First-principles data

According to r2SCAN+rVV10, a surface Hf atom (bonded to 6 O, and to O of the adsorbate; 1.9 Å below the adsorbate-free surface's top heavy atom) beside the adsorbed product of the step O-Hf(C5H5)(NMe2)2* + O3 → O-Hf(C5H5)(NMe2)(NMeCH2-OOOH)* (earlier: HfCp(NMe2)3 binds at O-H and loses NMe2 as HNMe2) on OH-terminated m-HfO2(-111) (terminal OH: 2.3 nm⁻², bridging OH: 2.3 nm⁻²) (adsorbed at a surface density of 0.76 × 10¹⁴ per cm²) (remark: the product may have lower forms) has a distance from Hf to its nearest bonded O neighbour of 2.02 Å, a d_max(Hf–O) of 2.28 Å and a substrate–adsorbate bond distance d(Hf–O) of 2.44 Å.